Ag2CrO2 (P-3m1) by r2SCAN -> volume 13.0 Å³/atom
SrNiCuGa (R3m) by SCAN -> volume 19.7 Å³/atom
TiWCAs (P6_3mc) by r²SCAN-L -> volume 13.4 Å³/atom
W3Mo (Pm-3n) by LDA -> volume 15.5 Å³/atom
MgZnO2 (C2/c) by r2SCAN -> volume 10.5 Å³/atom
CsRbCaI4 (I4mm) by r2SCAN -> volume 50.6 Å³/atom
Ca3La3AsP2S3 (Cm) by HSE06 -> volume 26.2 Å³/atom
TaNi (P4/nmm) by PET-MAD-S 1.6 (machine-learned potential) -> volume 14.3 Å³/atom
CuAuIn (Imma) by PET-OMat-S (machine-learned potential) -> volume 19.7 Å³/atom
CaFe2SiP (I4mm) by MACE-MPA-0 (machine-learned potential) -> volume 14.8 Å³/atom
ordered Zn0.25Hg0.75S (I-42m) by MACE-MPA-0 (machine-learned potential) -> volume 25.1 Å³/atom
LiScSn2O6 (R3), +1.2% uniaxial strain along [0001] by HSE06 -> volume 11.5 Å³/atom